Calculated properties

HSE06 on a learned potential's paths gives Mg vacancy migration in chalcopyrite magnesium silicon diphosphide in I-42d (ion charge: 2, path: the easiest) a migration energy of 0.46 eV.
HSE06 hybrid DFT gives the Ag vacancy in Ag2HgGeS4 in I-42m (remark: further charges may be stable) a (1-/1+) thermodynamic transition level above the valence band edge of 0.13 eV and a (1-/1+) thermodynamic transition level below the conduction band edge of 1.09 eV.
r2SCAN meta-GGA predicts that the (100) facet of χ-Fe5C2 (terminated by Fe over Fe and C and, on the other side, terminated by Fe over C) has an avg. surface energy γs of 2.11 J/m² and an average of the principal surface stresses (mean of both faces, tension positive) of 1.2 N/m.
HSE06 hybrid DFT predicts that the (2-10) surface of Li2CuW2O8 in P-1 (ending in O (out of CuO4) over LiO2, W, CuO3 (out of CuO4) and W, from the bulk band edges) has a valence band maximum below the vacuum level of 8.97 eV.